Simulation summary

Calculations on In4SiGe3O14 (P1) with DFT-PBEsol yield an electron effective mass m* of 0.26 m_e.
With r2SCAN+SOC, we obtain for CaAu5 (P6/mmm, #191) a density of states within about 0.2 eV of the Fermi energy of 0.314 states/eV per atom.
With SCAN, we obtain for Ba4N2BrI (R-3m, #166) a volume of 30.4 Å³/atom.
With PET-OMat-S (machine-learned potential), we obtain for ZrRh2Au (P4/mmm, #123) a formation energy of -0.69 eV atom⁻¹.
Calculations on Rb3PTe4 (I-43m, #217) with DFT-r2SCAN yield a volume of 42.4 Å³/atom.
With DFT-r2SCAN, we obtain for TaCuZn2 (P4mm, #99) an a-axis length of 2.819 Å, a lattice parameter c of 7.152 Å, a mass density of 10.97 g/cm3 and a mean nearest-neighbour distance of 2.608 Å.
Calculations on FePt2 (Immm) with EAM (force field) (remark: doubtful: it relaxed to a cell whose proportions differ from the given one's by over 8%) yield a volume of 13.5 Å³/atom.
Calculations on Nb5Mo3 (P4/mmm, #123) ((100)-plane biaxial strain: +2%, cell clamped out of plane) with SevenNet-l3i5 (machine-learned potential) yield a lowest ω_opt(Γ) (< 0 if imaginary) of 43.55 cm-1.
Calculations on InAlMo2O8 (P-3m1, #164) with DFT-PBEsol yield a C33 of 37.27 GPa, a C44 of 19.37 GPa, a Voigt-Reuss-Hill Poisson ratio ν_VRH of 0.260, a longitudinal wave speed cL in a polycrystal of 4.447 km s⁻¹, a shear sound speed (polycrystalline) of 2.531 km s⁻¹ and an elastic Debye temperature θD of 332.1 K.
Calculations on MgGdCu2 (Fm-3m) with SevenNet-l3i5 (machine-learned potential) yield a lowest ω_opt(Γ) (< 0 if imaginary) of 80.44 cm-1.
With DFT-PBEsol, we obtain for RbSr2TlI6 (R3, #146) an elastic Debye temperature θD of 89.58 K.
Calculations on CdSn2As2 (R-3m, #166) (+4.5% [11-20]/[1-100] shear strain) with DFT-r2SCAN yield a density of states within about 0.2 eV of the Fermi energy of 0.261 states/eV per atom, a total energy per atom referenced to zero strain of 4.496 meV per atom and a shearing stress (τ) of 1.384 GPa.
Calculations on Y6Al2N (Fm-3m, #225) with optB88-vdW yield a volume of 24.3 Å³/atom.
With r2SCAN+D4, we obtain for La2LiCuSi2 (P-6m2, #187) a volume of 22.1 Å³/atom.
With DFT-PBEsol, we obtain for Al4P3As (P-4m2, #115) a shear sound speed (polycrystalline) of 4.021 km s⁻¹ and an elastic Debye temperature θD of 482.4 K.
Calculations on baddeleyite titanium dioxide ((001)-plane biaxial strain: +3%, cell clamped out of plane) with DFT-PBEsol yield a calculated bandgap energy of 2.36 eV. Measurements on unstrained TiO2 (phase not stated) find a band gap of 3.0 eV (298 K).
With SCAN, we obtain for La2YCd3 (P-3m1, #164) (remark: doubtful: it includes the strain energy of another functional's geometry) a ΔH_mix relative to LaCd (Pm-3m) and YCd (Pm-3m) of 18 meV per atom.
Calculations on OF2 (oxygen difluoride) (I41/amd, #141) (P = 1 GPa) with PET-OMat-S+D3(BJ) (machine-learned potential) yield a lowest ω_opt(Γ) (< 0 if imaginary) of -27.36 cm-1.
Calculations on SrPtCu (P-6m2) (on the lattice of SrPtZn) with DFT-r2SCAN yield an electrical resistivity at 300 K of 7.7 μΩ·cm.
With DFT-r2SCAN, we obtain for SnPb4S2Se3 (Imm2, #44) a highest Gamma-point phonon wavenumber of the calculated cell of 199.6 cm-1.
Calculations on hexagonal InGaO3 (P63/mmc) with GW (G0W0@PBE) yield a calculated lowest direct bandgap of 3.123 eV. In the lab, InGaO3 (β-Ga2O3 type, C2/m) shows a band gap of 3.3 eV (approximate).
With MACE-MPA-0 (machine-learned potential), we obtain for CdZn5Te6 (P3m1, #156) a formation energy of -0.49 eV atom⁻¹.
Calculations on CdHg3O4 (Pm, #6) (+2% biaxial strain parallel to (010)) with r2SCAN+D3(BJ) (remark: doubtful) yield a mean nearest-neighbour distance of 2.061 Å, a min. O–1NN distance of 2.026 Å and a longest center-to-vertex distance in the O coordination polyhedron of 2.158 Å.
Calculations on KReCl6 (R-3) with PET-OMat-S (machine-learned potential) (remark: doubtful: it relaxed to a cell whose proportions differ from the given one's by over 8%) yield a volume of 29.9 Å³/atom.